2H-tungsten diselenide, molybdenum at the tungsten position neighboring hydrogen in an interstitial position (Mo(W)–H(i)), 2H stacking, cell parameters taken from experiment, defect charge +1 / r²SCAN (remark: such values missed their lab check, which had only other elements) / initial-state W 4f binding-energy shift from the perfect crystal (one atom 4.1 Å from the defect's centre): 0.68 eV / initial-state Se 3d binding-energy shift from the perfect crystal (mean over 2 atoms 4.7 Å from the defect's centre, the lower in value of 2 sorts there): 0.27 eV / initial-state Se 3d binding-energy shift from the perfect crystal (mean over 2 atoms 4.7 Å from the defect's centre, the higher in value of 2 sorts there): 0.48 eV